Computed values

Calculations on Ni3In2Sn (P6/mmm) with DFT-r2SCAN yield a phonon energy below which half of the resistivity at 77 K lies of 15 meV.

With DFT-r2SCAN, we obtain for orthorhombic NbNiP2 (Pnma) a phonon energy below which half of the resistivity at 77 K lies of 20 meV.

With DFT-r2SCAN, we obtain for tetragonal Sr2Sn2AsP (P4mm) a phonon energy below which half of the resistivity at 77 K lies of 7.3 meV.

Calculations on Hf2GaSb3 (P-4m2) with PBEsol with spin–orbit coupling yield a phonon energy below which half of the resistivity at 77 K lies of 13 meV.

With DFT-r2SCAN, we obtain for C14 Laves phase CsNa2 (P63/mmc) a phonon energy below which half of the resistivity at 77 K lies of 9.2 meV.

With DFT-r2SCAN, we obtain for hexagonal SrRh6SiAs3 (P-6m2) a phonon energy below which half of the resistivity at 77 K lies of 16 meV.

With PBEsol with spin–orbit coupling, we obtain for HfMoAs (P-62m) a phonon energy below which half of the resistivity at 77 K lies of 15 meV.

Calculations on Dy3Ni6Al2 (Im-3m) with DFT-r2SCAN yield a phonon energy below which half of the resistivity at 77 K lies of 13 meV.

Calculations on cubic BaAuGa (P213) with PBEsol with spin–orbit coupling yield a phonon energy below which half of the resistivity at 77 K lies of 7.8 meV.

With DFT-r2SCAN, we obtain for tetragonal Hf2Al (I4/mcm) a phonon energy below which half of the resistivity at 77 K lies of 11 meV.

Calculations on tetragonal LaOsGe3 (I4mm) with PBEsol with spin–orbit coupling yield a phonon energy below which half of the resistivity at 77 K lies of 12 meV.

With PBEsol with spin–orbit coupling, we obtain for fluorite-type PtGa2 (Fm-3m) a phonon energy below which half of the resistivity at 77 K lies of 6.3 meV.

With DFT-r2SCAN, we obtain for monoclinic Ca2Pd2In (C2/c) a phonon energy below which half of the resistivity at 77 K lies of 9.8 meV.

Calculations on orthorhombic PrNiGe2 (Cmcm) with DFT-r2SCAN yield a phonon energy below which half of the resistivity at 77 K lies of 14 meV.

Calculations on Mo2C (P-31m) with DFT-r2SCAN yield a phonon energy below which half of the resistivity at 77 K lies of 16 meV.

Calculations on tetragonal SrPd4P2 (P42/mnm) with DFT-r2SCAN yield a phonon energy below which half of the resistivity at 77 K lies of 8.2 meV.

Calculations on C40 HfSn2 with PBEsol with spin–orbit coupling yield a phonon energy below which half of the resistivity at 77 K lies of 11 meV.

Calculations on hexagonal Y2Cu2Te (P-6m2) with DFT-r2SCAN yield a phonon energy below which half of the resistivity at 77 K lies of 9.8 meV.

Calculations on tetragonal Th2Tl (I4/mcm) with PBEsol with spin–orbit coupling yield a phonon energy below which half of the resistivity at 77 K lies of 7.6 meV.

With DFT-r2SCAN, we obtain for rhombohedral Zr6ON (R32) a phonon energy below which half of the resistivity at 77 K lies of 18 meV.

With DFT-r2SCAN, we obtain for hexagonal ZrMoP (P-62m) a phonon energy below which half of the resistivity at 77 K lies of 21 meV.

Calculations on tetragonal Ta5Se2 (I4/mmm) with DFT-r2SCAN yield a phonon energy below which half of the resistivity at 77 K lies of 12 meV.

With PBEsol with spin–orbit coupling, we obtain for HfZrC2 (P4/mmm) a phonon energy below which half of the resistivity at 77 K lies of 18 meV.

Calculations on orthorhombic TaTe3 (Cmcm) with PBEsol with spin–orbit coupling yield a phonon energy below which half of the resistivity at 77 K lies of 11 meV.

Calculations on AuCu3-type ScGa3 with DFT-r2SCAN yield a phonon energy below which half of the resistivity at 77 K lies of 15 meV.

With DFT-r2SCAN, we obtain for cubic HfMo2 (Fd-3m) a phonon energy below which half of the resistivity at 77 K lies of 17 meV.

Calculations on hexagonal nickel monoantimonide with PBEsol with spin–orbit coupling yield a phonon energy below which half of the resistivity at 77 K lies of 12 meV.

With DFT-r2SCAN, we obtain for Heusler ScCu2Al a phonon energy below which half of the resistivity at 77 K lies of 10 meV.

Calculations on Ba4RhAuZn2 (P-6m2) with PBEsol with spin–orbit coupling yield a phonon energy below which half of the resistivity at 77 K lies of 7.5 meV.

With DFT-r2SCAN, we obtain for SrPt2 (Fd-3m) a phonon energy below which half of the resistivity at 77 K lies of 10 meV.

Calculations on fluorite-type yttrium(II) hydride with DFT-r2SCAN yield a phonon energy below which half of the resistivity at 77 K lies of 20 meV.

With PBEsol with spin–orbit coupling, we obtain for orthorhombic LaSn2 (Cmmm) a phonon energy below which half of the resistivity at 77 K lies of 8.3 meV.